TiIrPdCu (No. 216), (110) surface plane, 6.4 Å slab | hybrid DFT (HSE06) (remark: doubtful: it includes the strain energy of another functional's geometry) | surface formation energy: 2.02 J/m2
YAgS₂ (No. 156), (112̄0) surface plane, 6.0 Å slab | vdW-DF3-opt1 (remark: doubtful: it includes the strain energy of another functional's geometry) | surface formation energy: 0.80 J/m2
YRh2Zn2 (P4/mbm) | DFT (PBEsol) | volume per atom: 15.7 Å³ per atom
NbW2MoS8 (Pmm2) | rSCAN | mean density of states in a window of roughly ±0.4 eV centred on EF: 0.273 states/eV per atom
TaRh (P4/nmm) | HSE03 | mean density of states in a window of roughly ±0.4 eV centred on EF: 0.693 states/eV per atom
AlBiTaNbO₈ (No. 3) | hybrid DFT (HSE06) | median photon energy of the optical transitions: 8.157 eV
silicon (No. 11), substitutional gallium impurity (site 6 of 9), 1 in every 36 substituted | hybrid DFT (HSE06) | theoretical widest DOS gap near the Fermi level EF: 1.137 eV | theoretical HOMO-LUMO energy gap ΔEHL: 0.000 eV [measured: undoped Si (crystalline, Fd-3m): band gap = 1.1 eV]
Li₉BiSb₂ (No. 71), (001) surface plane, 20.8 Å slab | DFT (r2SCAN) | surface formation energy: 0.57 J/m2